{"formula": "WSe2", "case": "sheet, two layers, turned 180°, Se over a hollow", "xc": "HSE06@PBE", "remark": "doubtful: the step to a band edge, which was taken from another method's bands, may not hold here", "ionisation energy [eV]": 5.2}
{"formula": "Ge2SbBiSe5", "case": "sheet, two layers, parallel, Se over Sb", "xc": "rev-vdW-DF2", "remark": "doubtful", "ionisation energy [eV]": 5.3}